Simulation summary

A neutral Pd-on-Se antisite in Pd2Se3 (R-3c) (30-atom cell) was studied in HSE06, where its density of states within about 0.4 eV of the Fermi energy equals 0.407 states/eV per atom.

Au substituting for Ag (14-fold site) in La4PdAg3 (P4/mmm) (1 in 12) was studied in HSE06, where its density of states within about 0.4 eV of the Fermi energy equals 0.723 states/eV per atom.

TaNi9Zn2 (P4/mmm) was studied in r2SCAN, where its density of states within about 0.4 eV of the Fermi energy equals 0.663 states/eV per atom, its electron spin polarization in an energy window around EF equals -47.59 % and its largest on-site spin moment equals 0.500 Bohr magnetons.

LaCoC (P2_1/c) was studied in r2SCAN, where its density of states within about 0.4 eV of the Fermi energy equals 0.466 states/eV per atom.

A tin-on-zirconium substitution in 1T-zirconium ditelluride (site fraction 1/9) was studied in LDA (VWN), where its density of states within about 0.4 eV of the Fermi energy equals 0.378 states/eV per atom.

Within HSE06, Ir3B2 (Fdd2) is found to have a density of states within about 0.4 eV of the Fermi energy of 0.367 states/eV per atom.

Within PBEsol, a neutral Au vacancy (next to 2 Au, 4 In and 2 Sb) in InAu2Sb (Pm) (32-atom cell) is found to have a density of states within about 0.4 eV of the Fermi energy of 0.392 states/eV per atom.

A strontium-on-yttrium substitution in YNi2Zn3 (P6/mmm) (site fraction 1/6) was studied in OFR2, where its density of states within about 0.4 eV of the Fermi energy equals 0.587 states/eV per atom.

CoAlSi (P2_1/m) was studied in LDA, where its density of states within about 0.4 eV of the Fermi energy equals 0.452 states/eV per atom.

Within rev-vdW-DF2, a neutral nickel monovacancy in Sc2Ni3Si (P6_3/mmc) (supercell size: 36 atoms) is found to have a density of states within about 0.4 eV of the Fermi energy of 0.658 states/eV per atom.

La2RhNiB2N2 (P-4m2) was studied in r2SCAN, where its density of states within about 0.4 eV of the Fermi energy equals 0.290 states/eV per atom.

Within MGGAC, Zr2TiVC4 (R3m) is found to have a density of states within about 0.4 eV of the Fermi energy of 0.258 states/eV per atom.

Within vdW-DF3-opt1, distrontium cuprate (Immm) is found to have a density of states within about 0.4 eV of the Fermi energy of 0.127 states/eV per atom.

TaPtCu4 (F-43m) was studied in HISS (remark: doubtful: the average over energy may be far from the value at the Fermi level itself, and can even change the other way), where its density of states within about 0.4 eV of the Fermi energy equals 0.314 states/eV per atom.

Within r2SCAN+SOC, neutral interstitial boron in Zr4IrGa (I422) (supercell size: 24 atoms) is found to have a density of states within about 0.4 eV of the Fermi energy of 0.931 states/eV per atom.

A nitrogen-on-selenium substitution in Pd3Se (Cmcm) (site fraction 1/8) was studied in PBEsol, where its density of states within about 0.4 eV of the Fermi energy equals 0.648 states/eV per atom.